{"compound": "SnGe4Si7", "space_group": "Cm", "method": "DFT-PBEsol", "elastic Debye temperature [K]": 429.2}